{"formula": "amorphous Al2O3 on amorphous InGa3Zn2O8", "case": "O atom (bonded to 1 H at 0.99 Å, 1 Al at 1.83 Å and 1 Ga at 1.96 Å; bonded to the added H; at the interface) at an O vacancy with added 2 H (charge +4; 0.7 Å into the amorphous InGa3Zn2O8 from the interface) in a stack", "xc": "HSE06 ΔSCF", "remark": "atoms' shifts narrowly missed their lab check; one small model of the interface; includes a wider rearrangement of the stack; the passivant doesn't stay bonded at the defect", "O 1s chemical shift from the average binding energy in the bulk-like region of the amorphous InGa₃Zn₂O₈ in the absence of the defect [eV]": 2.71}
{"formula": "alpha-quartz SiO2", "sg": "P3221", "case": "vacancy of O next to interstitial H, charge +1, atom: O with 3 Si at 1.77 to 1.82 Å, 1.8 Å from the defect", "xc": "PBEsol ΔSCF on r2SCAN geometries", "remark": "such values missed their lab check", "O 1s core-level shift relative to the perfect crystal [eV]": 2.90}
{"formula": "a-InGaZnO (In:Ga:Zn = 1:4:1)", "case": "O atom (neighbours Ga at 1.83 Å (which has 4 O), Zn at 1.95 Å (4 O), Ga at 1.96 Å (3 O); 2.96 Å from the defect) at an O vacancy holding one H (charge -1; as H on metal; the missing O was bonded to 1 In and 2 Ga; nearest metals Ga at 1.5 Å, In at 1.6 Å, Ga at 2.3 Å, Ga at 3.3 Å and Zn at 3.6 Å)", "xc": "HSE06 ΔSCF on r2SCAN geometries", "remark": "not checked against measurements; a learned potential made the glass; metals trap two of the electrons, and in HSE06 such forms are almost never as stable as charge +1; without the cell's charged background, about 0.2 eV higher per unit of positive charge", "O 1s XPS binding energy shift vs. the mean over O atoms in the defect-free film [eV]": 0.26}
{"formula": "InGaZnO₄ in a low-density amorphous state at 5.24 g/cm³", "case": "O atom (of a hydroxyl; neighbours In at 2.12 Å (which has 6 O), In at 2.22 Å (5 O); H at 0.974 Å; 0.97 Å from the defect) at interstitial H (charge -1; as a hydroxyl; nearest metals In at 2.4 Å, In at 2.5 Å, Zn at 2.6 Å, Zn at 2.8 Å and Ga at 3.1 Å)", "xc": "r2SCAN ΔSCF", "remark": "a learned potential made the glass; metals trap two of the electrons, and in HSE06 such forms are almost never as stable as charge +1; includes a lasting rearrangement of the glass; without the cell's charged background, about 0.2 eV higher per unit of positive charge", "O 1s XPS binding energy shift vs. the mean over O atoms in the defect-free film [eV]": 0.61}
{"formula": "zircon-type HfSiO₄", "case": "substitutional yttrium impurity at the hafnium site, charge -1, atom: O with 1 Si at 1.60 Å, 1 Hf at 2.17 Å and 1 Y at 2.22 Å, 2.2 Å from the defect", "xc": "HSE06 ΔSCF on r2SCAN geometries", "remark": "such values missed their lab check", "O 1s core-level shift relative to the perfect crystal [eV]": -0.67}
{"formula": "Cl–Si(100)(2×1) with one Si–Cl bond per dimer atom", "case": "O atom (in O4Ru; bonded to Ru, and to 2 Si of the surface; O-Ru 2.26 Å, O-surface Si 1.65 to 1.72 Å; one of 2 alike) of reacted RuO4 (split into Ru (on Si) and 4 × O (on Si)), coverage 0.85 × 10¹⁴ cm⁻²", "xc": "r2SCAN ΔSCF on r2SCAN+rVV10 geometries", "remark": "not checked against measurements; other products may be lower; less sure, as electrons probably drifted into a level that the hole pulls down", "O 1s CLS vs. Ru-bonded O in gas-phase RuO₄ [eV]": -1.94, "final-state term of ΔBE(O 1s) vs. gas-phase RuO₄ (reference O bonded to Ru) [eV]": -1.44}
{"formula": "β-Ga₂O₃", "case": "interstitial hydrogen next to a native oxygen interstitial, charge +1, on the O site with 3 Ga at 1.84 to 1.94 Å, atom: O with 1 H at 1.02 Å, 3 Ga at 1.95 to 2.11 Å and 1 O at 2.39 Å, 1.0 Å from the defect", "xc": "PBEsol ΔSCF on r2SCAN geometries", "remark": "such values missed their lab check", "O 1s binding energy shift with respect to the corresponding site in the pristine bulk [eV]": 1.91, "O 1s XPS chemical shift vs. the mean of all oxygen sites in the defect-free crystal [eV]": 1.69}
{"formula": "a-InGaZnO (In:Ga:Zn = 1:1:2)", "case": "O atom (neighbours Ga at 1.83 Å (which has 4 O), Zn at 1.87 Å (4 O), Zn at 1.93 Å (4 O)), sample 4, generated by quenching, no defect introduced", "xc": "LAK ΔSCF on r2SCAN geometries", "remark": "not checked against measurements; a learned potential made the glass", "O 1s XPS binding energy shift vs. the mean over O atoms in the defect-free film [eV]": 0.03}
{"formula": "a-InGaZnO (In:Ga:Zn = 2:2:1)", "case": "O atom (of a hydroxyl; neighbours Zn at 2.05 Å (which has 4 O), In at 2.21 Å (5 O), Zn at 2.21 Å (5 O); H at 0.986 Å; 0.99 Å from the defect) at interstitial H (charge -1; as a hydroxyl; nearest metals Zn at 2.5 Å, In at 2.7 Å, In at 2.8 Å, Ga at 2.9 Å and Zn at 2.9 Å)", "xc": "r2SCAN ΔSCF", "remark": "a learned potential made the glass; it may ionize in a larger cell; metals trap two of the electrons, and in HSE06 such forms are almost never as stable as charge +1; includes a lasting rearrangement of the glass; without the cell's charged background, about 0.2 eV higher per unit of positive charge", "O 1s XPS binding energy shift vs. the mean over O atoms in the defect-free film [eV]": 1.33}
{"formula": "SiO2 on Si(001)", "case": "O atom (bonded to 2 Si at 1.63 to 1.65 Å with an angle of 136°; 2.8 Å from the defect's centre; 1.9 Å into the amorphous SiO2 from the interface) at a Si dangling bond (backed by three O) with added SH (charge 0; 3.3 Å into the amorphous SiO2 from the interface) in a stack", "xc": "PBEsol ΔSCF on HSE06 geometries", "remark": "atoms' shifts narrowly missed their lab check; one small model of the interface", "O 1s chemical shift relative to the same atom in the absence of the defect [eV]": 0.18, "O 1s core-level shift in the initial-state approximation, with respect to the same atom in the absence of the defect [eV]": 0.23, "O 1s ΔBE, final-state part (with defect minus without, same atom) [eV]": -0.05}
{"formula": "amorphous HfO₂/amorphous SiO₂ stack sandwiched between TiN(001) electrodes with 1.7 additional oxygen atoms/nm²", "case": "O atom (bonded to 2 Si at 1.63 to 1.65 Å with an angle of 125°; 3.9 Å into the amorphous SiO2 from the electrode's outer plane) in a stack", "xc": "PBEsol ΔSCF on r2SCAN geometries", "remark": "atoms' shifts narrowly missed their lab check; one small model of the interface; the shift's zero is unsure by a few tenths of an eV; includes this model's interface dipole", "O 1s XPS chemical shift referenced to the average binding energy of amorphous HfO₂ sites 3 to 5.5 Å from the metal [eV]": 0.83, "initial-state contribution to the O 1s core-level shift relative to the mean line in the amorphous HfO₂ at 3 to 5.5 Å from the metal [eV]": -0.38, "final-state (relaxation) component of the O 1s chemical shift referenced to the mean peak position in amorphous HfO₂ at 3 to 5.5 Å from the metal [eV]": 1.21}
{"formula": "wurtzite ZnO", "sg": "P6₃mc, hexagonal", "case": "substitutional aluminum impurity at the zinc site next to a zinc vacancy defect, charge -1, atom: O with 3 Zn at 1.88 to 1.89 Å, 2.2 Å from the defect", "xc": "PBEsol ΔSCF on r2SCAN geometries", "remark": "such values missed their lab check", "O 1s core-level shift relative to the perfect crystal [eV]": -1.45}
{"formula": "a-Al₂O₃-coated a-SiO₂", "case": "O atom (bonded to 1 Si at 1.59 Å and 1 Al at 1.71 Å with an angle of 119°; 2.7 Å from the defect's centre; 0.4 Å into the amorphous SiO2 from the interface) at an O vacancy (charge +2; 1.2 Å into the amorphous Al2O3 from the interface) in a stack", "xc": "HSE06 ΔSCF", "remark": "atoms' shifts narrowly missed their lab check; one small model of the interface; includes a wider rearrangement of the stack", "O 1s chemical shift relative to the same atom in the absence of the defect [eV]": 0.43}
{"formula": "a-InGaZnO (In:Ga:Zn = 3:1:1)", "case": "O atom (neighbours Ga at 1.81 Å (which has 4 O), In at 2.07 Å (5 O), In at 2.14 Å (6 O)), sample 2, generated by quenching, no defect introduced", "xc": "LAK ΔSCF on r2SCAN geometries", "remark": "not checked against measurements; a learned potential made the glass", "O 1s XPS binding energy shift vs. the mean over O atoms in the defect-free film [eV]": 0.39}
{"formula": "a-Al₂O₃-coated a-In₃GaZn₂O₈", "case": "O atom (bonded to 1 H at 1.01 Å, 1 Zn at 2.05 Å and 2 In at 2.19 to 2.34 Å; bonded to the added H; 4.0 Å into the amorphous In3GaZn2O8 from the interface) at an O vacancy with added 2 H (charge +4; 5.7 Å into the amorphous In3GaZn2O8 from the interface) in a stack", "xc": "r2SCAN ΔSCF on HSE06 geometries", "remark": "atoms' shifts narrowly missed their lab check; one small model of the interface; includes a wider rearrangement of the stack; the passivant doesn't stay bonded at the defect; the defect has rebonded away from its first site", "O 1s chemical shift from the average binding energy in the bulk-like region of the amorphous In₃GaZn₂O₈ in the absence of the defect [eV]": 2.29}
{"formula": "Mo(110)/a-Al₂O₃/Mo(110) MIM structure with 6.2 added oxygen atoms per nm²", "case": "O atom (bonded to 1 Al at 1.75 Å and 2 Mo at 2.01 to 2.20 Å; 1.7 Å into the amorphous Al2O3 from the electrode's outer plane) in a stack", "xc": "LAK ΔSCF on r2SCAN geometries", "remark": "atoms' shifts narrowly missed their lab check; one small model of the interface; the stack has a lower, rebuilt form; the shift's zero is unsure by a few tenths of an eV", "O 1s XPS chemical shift referenced to the average binding energy of amorphous Al₂O₃ sites 3 to 5.5 Å from the metal [eV]": -1.94}